Calculated properties

1. gaseous TiCl(OH)3⁺, doublet, cation of: chlorotrihydroxotitanium: ωB97X-D3(BJ) lowest Hirshfeld spin population on one hydroxo ligand 0.00, highest Hirshfeld spin population on one hydroxo ligand 0.42
2. gaseous SnCl(OH)3⁺, doublet, cation of: chlorotrihydroxotin: ωB97X-D3(BJ) lowest Hirshfeld spin population on one hydroxo ligand 0.00, highest Hirshfeld spin population on one hydroxo ligand 0.51
3. gaseous TiCp(OH)3⁺, doublet, cation of: (cyclopentadienyl)trihydroxotitanium: ωB97X-D3(BJ) lowest Hirshfeld spin population on one hydroxo ligand 0.00, highest Hirshfeld spin population on one hydroxo ligand 0.05
4. gaseous GeH(OH)3⁻, doublet, anion of: trihydroxygermane: ωB97X-D3(BJ) (remark: the ion is at best metastable) lowest Hirshfeld spin population on one hydroxo ligand 0.03, highest Hirshfeld spin population on one hydroxo ligand 0.19